DFT results

According to LAK + Landauer transport, substitutional Ni on the Al site at the Σ5(210)[001] symmetric tilt grain boundary of CsCl-type NiAl (solute coverage 1.36 atoms/nm²) (remark: the same calculation in r2SCAN missed its lab check on pure metals' clean boundaries; may not be converged) has a RA_doped − RA_clean of 0.055 fΩ m², a specific resistance of 0.906 fΩ m², a mean electron reflection probability of 47.9 % and an area-normalised Landauer conductance, G/A of 0.5285 ×10¹⁵ S/m².